[transition-state theory on rev-vdW-DF2//r2SCAN+rVV10] a-Al₂O₃ with an OH site density of 7.2 sites/nm², trimethylgallium adsorbed on a full inhibitor layer of (dimethylamino)trimethylsilane (bound by SiMe3(NMe2) + H* → SiC3H9* + C2H7N; 2.7 per nm²), less one molecule per cell,, 1.11 nm² periodic slab model (remark: not checked against measurements; one patch of a glass that a learned potential made; the slab has a lower form; with estimated vibrations): Arrhenius activation energy of molecular desorption at 250 °C = 1.03 eV, log10 of the rate coefficient for molecular desorption in s⁻¹ at 150 °C = 7.4, log10 of the rate coefficient for molecular desorption in s⁻¹ at 250 °C = 9.8, log10 of the rate coefficient for molecular desorption in s⁻¹ at 350 °C = 11.4
[transition-state theory on r2SCAN+rVV10] a-SiO₂ with an OH site density of 4.1 sites/nm², HfI4 adsorbed on a full inhibitor layer of bis(dimethylamino)dimethylsilane (bound by SiMe2(NMe2)2 + H* → SiC4H12N* + C2H7N; 2.1 per nm²), less one molecule per cell,, 1.45 nm² periodic slab model (remark: not checked against measurements; one patch of a glass that a learned potential made; the reference layer relaxed to a lower form; the slab has a lower form; with estimated vibrations): Arrhenius activation energy of molecular desorption at 250 °C = 0.86 eV, log10(A_des / s⁻¹) for molecular desorption at 250 °C = 18.4, log10 of the rate coefficient for molecular desorption in s⁻¹ at 150 °C = 8.1, log10 of the rate coefficient for molecular desorption in s⁻¹ at 250 °C = 10.1, log10 of the rate coefficient for molecular desorption in s⁻¹ at 350 °C = 11.4
[transition-state theory on r2SCAN+rVV10] bare (110) face of molybdenum, Mo(C6H6)2 adsorbed on a full inhibitor layer of butanethiol (bound by BuSH → C4H9S* + ½ H2; 5.9 per nm²), less one molecule per cell,, 1.54 nm² periodic slab model (remark: not checked against measurements; a structure isn't fully relaxed; with estimated vibrations): Arrhenius activation energy of molecular desorption at 250 °C = 0.43 eV, log10(A_des / s⁻¹) for molecular desorption at 250 °C = 16.4, log10 of the rate coefficient for molecular desorption in s⁻¹ at 150 °C = 11.3, log10 of the rate coefficient for molecular desorption in s⁻¹ at 250 °C = 12.3, log10 of the rate coefficient for molecular desorption in s⁻¹ at 350 °C = 13.0
[transition-state theory on optB88-vdW//r2SCAN+rVV10] bare Ru(0001), 1,3-diisopropylimidazol-2-ylidene adsorbed, 1.01 nm² cell (remark: not checked against measurements; crowded by its periodic images): Arrhenius activation energy of molecular desorption at 250 °C = 2.71 eV, log10 of the rate coefficient for molecular desorption in s⁻¹ at 150 °C = -12.4, log10 of the rate coefficient for molecular desorption in s⁻¹ at 250 °C = -6.2, log10 of the rate coefficient for molecular desorption in s⁻¹ at 350 °C = -2.0, log10 of the rate coefficient for molecular desorption in s⁻¹ at 450 °C = 0.9
[transition-state theory on optB88-vdW//r2SCAN+rVV10] β-Si3N4(0001) with 6.0 Si-H and 6.0 NH per nm², butanethiol adsorbed, 1.50 nm² cell (remark: not checked against measurements): Arrhenius activation energy of molecular desorption at 250 °C = 0.57 eV, log10 of the rate coefficient for molecular desorption in s⁻¹ at 150 °C = 9.9, log10 of the rate coefficient for molecular desorption in s⁻¹ at 250 °C = 11.2, log10 of the rate coefficient for molecular desorption in s⁻¹ at 350 °C = 12.1, log10 of the rate coefficient for molecular desorption in s⁻¹ at 450 °C = 12.7
[transition-state theory on optB88-vdW//r2SCAN+rVV10] bare W(110), benzotriazole adsorbed, 1.13 nm² cell (remark: not checked against measurements): Arrhenius activation energy of molecular desorption at 250 °C = 3.48 eV, log10 of the rate coefficient for molecular desorption in s⁻¹ at 150 °C = -21.7, log10 of the rate coefficient for molecular desorption in s⁻¹ at 250 °C = -13.7, log10 of the rate coefficient for molecular desorption in s⁻¹ at 350 °C = -8.4, log10 of the rate coefficient for molecular desorption in s⁻¹ at 450 °C = -4.5
[transition-state theory on rev-vdW-DF2//r2SCAN+rVV10] bare TiN(100), MoO2Cl2 adsorbed on a full inhibitor layer of benzenethiol (bound by PhSH → C6H5S* + ½ H2; 2.8 per nm²), 1.78 nm² cell (remark: not checked against measurements; with estimated vibrations): Arrhenius activation energy of molecular desorption at 400 °C = 1.00 eV, log10 of the rate coefficient for molecular desorption in s⁻¹ at 250 °C = 9.4, log10 of the rate coefficient for molecular desorption in s⁻¹ at 400 °C = 11.6, log10 of the rate coefficient for molecular desorption in s⁻¹ at 550 °C = 13.0
[transition-state theory on optB88-vdW//r2SCAN+rVV10] bare (111) face of copper, HfCl4 adsorbed on a full inhibitor layer of acetylacetone (enol) (bound by Hacac → C5H7O2* + ½ H2; 2.7 per nm²), less one molecule per cell,, 1.48 nm² periodic slab model (remark: not checked against measurements; its electronic state is in doubt; the inhibitors move aside, over an unknown barrier; with estimated vibrations): Arrhenius activation energy of molecular desorption at 250 °C = 1.94 eV, log10 of the rate coefficient for molecular desorption in s⁻¹ at 150 °C = -6.2, log10 of the rate coefficient for molecular desorption in s⁻¹ at 250 °C = -1.8, log10 of the rate coefficient for molecular desorption in s⁻¹ at 350 °C = 1.2
[transition-state theory on rev-vdW-DF2//r2SCAN+rVV10] amorphous WO₃ with an OH density of 4.1 nm⁻², as a model of native W oxide, MoCl5 adsorbed on a full inhibitor layer of (dimethylamino)trimethylsilane (bound by SiMe3(NMe2) + H* → SiC3H9* + C2H7N; 2.7 per nm²), less one molecule per cell,, 1.46 nm² periodic slab model (remark: not checked against measurements; one patch of a glass that a learned potential made; with estimated vibrations): Arrhenius activation energy of molecular desorption at 400 °C = 0.61 eV, log10 of the rate coefficient for molecular desorption in s⁻¹ at 250 °C = 11.3, log10 of the rate coefficient for molecular desorption in s⁻¹ at 400 °C = 12.7
[transition-state theory on rev-vdW-DF2//r2SCAN+rVV10] a-HfO₂ with an OH site density of 6.7 sites/nm², tetrakis(dimethylamido)hafnium adsorbed on a full inhibitor layer of trichloro(propyl)silane (bound by Si(nPr)Cl3 + H* → SiC3H7Cl2* + HCl; 2.5 per nm²), less one molecule per cell,, 1.19 nm² periodic slab model (remark: not checked against measurements; one patch of a glass that a learned potential made; with estimated vibrations): Arrhenius activation energy of molecular desorption at 250 °C = 0.70 eV, log10 of the rate coefficient for molecular desorption in s⁻¹ at 150 °C = 10.7, log10 of the rate coefficient for molecular desorption in s⁻¹ at 250 °C = 12.3